Simulation summary

Q: What does hybrid DFT (HSE06) give for Y2Ir2In (Immm) (+3% biaxial strain in the (100) plane, other dimensions held)?
A: The calculated E_gap is 0.00 eV.

Task: estimate the DFT (LDA) result for GaBNSb (Pmc2₁).
Answer: enthalpy of formation -0.14 eV per atom